Computed values

| Compound | Symmetry | Case | Method | Remark | Result |
|---|---|---|---|---|---|
| Se4 Ta1 Te4 V1 | P2 | - | GGA-PBE | - | formation energy per atom -0.3 eV per atom |
| Al3 Ga2 In1 N6 | Cm | - | HSE06@PBE | - | calculated electronic band gap 2.9 eV |
| Hf1 O8 Sn1 Ti2 | P3m1 | - | GGA-PBEsol | doubtful | conduction-band effective mass 4.38 m0 |
| Ba3 O9 Sn2 Zr1 | P4/mmm | neutral missing Sn atom ($\mathrm{V_{Sn}}$), simulation box of 30 atoms | GGA-PBE | - | calculated largest energy gap near the Fermi level 2.318 eV; calculated HOMO-LUMO gap 0.000 eV |
| ordered In$_{0.4}$Ga$_{0.6}$As (100) | C2 | film 9.2 angstroms in thickness | GGA-PBEsol | - | average nearest-neighbor distance 2.545 angstrom; geometric slab thickness excluding atomic radii 7.773 angstrom; smallest interatomic separation 2.442 angstrom |
| ordered GaAs$_{0.8}$Sb$_{0.2}$ | Imm2 | - | GGA-PBEsol | - | K$_{0}$ 64 GPa |
| ordered Zr$_{0.5}$Ti$_{0.5}$O$_{2}$ (001) | P2/c | film 12.7 angstroms in thickness | r2SCAN meta-GGA | - | electron affinity χ 3.7 eV |
| W6Mo | C2/m | (110) surface, 4.3 Å film | r2SCAN+SOC | - | E$_{vac}$ − E$_{F}$ 4.6 eV |
| Cl3 H1 Rb4 (110) | P4/mmm | film 16.1 angstroms in thickness | DFT-LDA | - | calculated E$_{g}$^dir 2.979 eV |
| Ge3Si11 | Cm | neutral Ge vacancy (site 3 of 3), 56-atom cell, Ge-rich | r2SCAN meta-GGA | - | energy of formation 4.0 eV |
| As1 Mg3 Sb1 | Pmm2 | neutral Mg interstitial ($\mathrm{Mg_{i}}$), relative to the pure elements, supercell of 30 atoms | LAK | doubtful: it includes the strain energy of another functional's geometry | energy of formation 1.6 eV |
| 2H-WSSe | P6$_{3}$mc | atomically thin sheet, number of layers: 4 | PBE+D3(BJ) | - | average nearest-neighbor distance 2.453 angstrom; z$_{max}$ − z$_{min}$ of the atomic positions 21.98 angstrom; mean interlayer distance 6.238 angstrom |